DFT results

Crystal; Space group; Case; Theory; Remark; Result
abstraction reaction In(CH3)3 + OH → In(CH2)(CH3)2 + H2O in the gas phase; -; -; ωB97X-D3(BJ); -; "reacting C-H bond length in reactant 1 1.10 Å; MBO(C–H) for the reacting bond in the first reactant 0.95; q_Hirshfeld(In) in the first reactant 0.60 e; net atomic charge on the first reactant's reaction-site C from Hirshfeld population analysis -0.31 e"
amorphous HfO2 on amorphous In3GaZn2O8; -; "Hf atom (bonded to 6 O at 2.04 to 2.24 Å and 1 Hf at 3.73 Å; 2.1 Å from the defect's centre; 6.0 Å into the amorphous HfO2 from the interface) at an O vacancy (charge 0; 4.4 Å into the amorphous HfO2 from the interface) in a stack"; r2SCAN ΔSCF on HSE06 geometries; "atoms' shifts narrowly missed their lab check; one small model of the interface; the frozen core made Hf's shifts 21% too large in test molecules"; Hf 4f chemical shift from the average binding energy in the bulk-like region of the amorphous HfO2 in the absence of the defect -0.65 eV
clean Ru(0001); -; "reaction Ru(tmm)(CO)3 → Ru(tmm)(CO)2* + CO* (Ru(tmm)(CO)3 = tricarbonyl(trimethylenemethane)ruthenium) at a full inhibitor layer of ethanol (bound by EtOH → C2H5O* + ½ H2; 5.7 per nm²), at a gas pressure of 10 Pa, in a 1.57 nm² simulation cell"; transition-state theory on r2SCAN+rVV10; "not checked against measurements; from a constrained structure, not a true saddle; the inhibitors move aside, over an unknown barrier; the top may be a constrained point on the way into the layer; with estimated vibrations"; "log10 of the prefactor of the reaction from the adsorbed state in s⁻¹ at 250 °C 12.8; log10(k/s⁻¹) from the adsorbed state at 250 °C -6.6"
clean Cu(111); -; "reaction Ta(NMe2)5 → Ta(NMe2)4* + NMe2* (Ta(NMe2)5 = pentakis(dimethylamido)tantalum) at a full inhibitor layer of acetylacetone (enol) (bound by Hacac → C5H7O2* + ½ H2; 2.7 per nm²), supercell area of 1.48 nm²"; r2SCAN+rVV10; "not checked against measurements; an unconfirmed saddle; the inhibitors move aside, over an unknown barrier"; "saddle-point energy relative to the isolated reactants 1.69 eV; activation energy from the adsorbed state 2.37 eV; ETS(inhibited) − ETS(uninhibited), each at its best site 1.79 eV"
amorphous InGaZnO4 of low density (5.24 g/cm³); -; "H atom (of a hydroxyl; nearest O at 0.968 and 2.52 Å; its O has Zn at 2.04 Å (which has 4 O), Zn at 2.18 Å (5 O), In at 2.24 Å (5 O)) at interstitial H (charge -1; as a hydroxyl; nearest metals Zn at 2.5 Å, In at 2.7 Å, Zn at 2.7 Å, Ga at 3.0 Å and Zn at 3.2 Å)"; DFT-r2SCAN; "such values missed their lab check, which had only other elements; a learned potential made the glass; metals trap two of the electrons, and in HSE06 such forms are almost never as stable as charge +1; includes a lasting rearrangement of the glass"; "²H quadrupolar coupling constant (C_Q) 0.301 MHz; EFG tensor asymmetry 0.02"
proton attached to N at the 180° (10-10) domain boundary in wurtzite-type GaN; -; inversion domain boundary of zigzag IDB* type, charge state +1, wall area per defect 99 Å², wall advancing as a flat plane; r2SCAN+rVV10; not checked against measurements; energy barrier for moving the defect-free domain wall over the same wall area 3.439 eV
otherwise H-passivated 4H-SiC(0001) surface with bilayer-high steps; -; "reaction SiH2Cl2(g) → SiHCl2* + H* (dissociative adsorption; SiHCl2 goes to the C atom and H to the Si atom) at an atom of a step's edge and the lower terrace's nearest (bare C and bare Si), surface supercell of 2.62 nm²"; transition-state theory on r2SCAN+rVV10; "this method missed its lab check on barriers; a barrierless path may exist; a lower path may exist"; "log10 r (r in s⁻¹ per free site), from the gas phase at 1 Torr and 1100 °C 2.2; log10 r (r in s⁻¹ per free site), from the gas phase at 1 Torr and 1350 °C 2.2; log10 r (r in s⁻¹ per free site), from the gas phase at 1 Torr and 1600 °C 2.2; log₁₀ of the first-order rate constant for reaction from the adsorbed state, in s⁻¹, at 1100 °C 11.9"
the aqueous cleavage of the Si-Cl bond of Si(SiH3)3-Cl (a cluster model of silicon after a halogen's etch) by water (helped by H3PO4); -; 3 further explicit waters, etchant at 1 mol/L, associative path; ωB97M-V/C-PCM//B3LYP-D4; "this method missed its lab check; the change with temperature is unreliable"; "log10 k (Eyring, per bond, k in s⁻¹, 80 °C, 1 M etchant) 5.0; log10 k (Eyring, per bond, k in s⁻¹, 160 °C, 1 M etchant) 4.5"
reaction ZrI4* + H* → ZrI3* + HI* on Si-terminated ZrSi2(021) (axes c < a < b); -; -; harmonic transition-state theory on r2SCAN+rVV10//rev-vdW-DF2; "the same calculation in rev-vdW-DF2 missed its lab check on barriers; the saddle is mainly another motion than the bond's breaking"; "log10 k_fwd (s⁻¹ per site, unit coverages) at 200 °C -7.4; log10 k_fwd (s⁻¹ per site, unit coverages) at 300 °C -3.7; log10 k_fwd (s⁻¹ per site, unit coverages) at 400 °C -1.1; log10(k_rev/s⁻¹) at 300 °C, per site at unit coverages 6.9"
LiSr2Ge3; Fddd; r2SCAN structure, axes a < b < c; DFT-HSE06; its Fermi surface is small, so slight doping could change this greatly; ballistic-limit conductance per cross-sectional area, current crossing the (111) plane 0.0456 ×10¹⁵ S/m²
gas-phase electron-impact dissociative ionization e + SiF2I → SiFI⁺ + F + 2e; -; -; CCSD(T)//ωB97X-D3(BJ); not checked against measurements; thermochemical reaction threshold ΔE(0 K) 14.09 eV
clean Pt(111); -; "reaction HfCl4 → HfCl3* + Cl* at a full inhibitor layer of acetylacetone (enol) (bound by Hacac → C5H7O2* + ½ H2; 2.4 per nm²), less one molecule per cell,, at a gas pressure of 10 Pa, in a 1.67 nm² simulation cell"; transition-state theory on rev-vdW-DF2//r2SCAN+rVV10; "not checked against measurements; from a constrained structure, not a true saddle; the product can fall back, so it assumes a further step that takes 1 s; with estimated vibrations"; "log10 of the site-normalised net rate (s⁻¹) at 150 °C, parallel reactions not considered -3.5; log10 of the site-normalised net rate (s⁻¹) at 250 °C, parallel reactions not considered -2.6; log10 of the site-normalised net rate (s⁻¹) at 350 °C, parallel reactions not considered -2.5"